vdW-DF2 predicts that rock-salt SnTe(11-20) surface (13.3 Å thick) has a calculated smallest direct gap of 0.443 eV. In experiments on bulk SnTe (NaCl type, Fm-3m), the band gap is 0.3 eV. HSE06@PBE gives a thin (001)-oriented layer of potassium mercury selenide (KHgSe) (ca. 7 Å thick, in the ordered crystal's own setting, outermost K sites occupied by Tl) a calculated smallest direct gap of 0.953 eV. HLE17 gives Al2B3As3Sb2 in Imm2 a calculated smallest direct gap of 0.231 eV. rVV10 gives a two-dimensional structure of HBiSe2O6 in Cmc2_1 (1-layer slab) a calculated smallest direct gap of 3.742 eV. N12-SX gives Cs2PbF2Cl2(100) surface in I4/mmm (4.9 Å thick) a calculated smallest direct gap of 5.287 eV. HISS+SOC predicts that intermetallic SrMg2Sn2(100) surface in P4/nmm (7.1 Å thick) has a calculated smallest direct gap of 0.566 eV. DFT (r2SCAN) predicts that RbK2P in Fm-3m has a calculated smallest direct gap of 1.574 eV. HISS+SOC gives a (10-10)-oriented surface of francium tin arsenide (FrSnAs) in P6_3mc (3.7 Å thick) a calculated smallest direct gap of 1.317 eV. HISS predicts that ScCuOS(11-20) surface in R-3m (7.2 Å thick) has a calculated smallest direct gap of 2.715 eV. DFT (LDA) predicts that RbLi2SbBr6 in R-3 has a calculated smallest direct gap of 2.901 eV. DFT (r2SCAN) predicts that SrSbO2Cl(010) surface in P2_1/m (6.2 Å thick) has a calculated smallest direct gap of 3.834 eV. hybrid DFT (HSE06) predicts that Ag2TeO3(001) surface in P2_1/c (3.6 Å thick) has a calculated smallest direct gap of 3.602 eV.